First-principles data

Calculations on C₈H₁₀N₂O₇S [P1̄] with r2SCAN+rVV10 yield a mean Bader charge on carbon atoms of 0.51 e, a mean Bader charge on hydrogen atoms of 0.44 e, a mean Bader charge on oxygen atoms of -1.30 e, a mean Bader charge on nitrogen atoms of -1.34 e and a mean Bader charge on sulfur atoms of 3.38 e.